DFT results

With r2SCAN+rVV10, we obtain for polar orthorhombic (Pca21) HfO2 with Ca on 6.25% of the cation sites and compensating vacancies on 3.12% of the O sites ((001) film at 0% biaxial strain, one quasi-random Hf30Ca2O62 cell) a volume/cation of 33.46 Å³, a d_polar, anion average, referenced to fluorite sites of 0.268 Å and a σ∥ (mean in-plane stress, tensile positive) of 0.1 GPa.